{"compound": "cubic Al", "space_group": "#225", "system": "(111) cleavage through a layer of substitutional Y on Al sites, 3.63 Y atoms/nm² (1 per 4 primitive surface cells), charge-neutral supercell, cleaved between atomic layers 2.30 Å apart", "method": "r²SCAN", "rigid decohesion energy at an opening of 2.2 Å [J/m²]": 1.621, "unrelaxed W_sep at large separation [J/m²]": 1.826}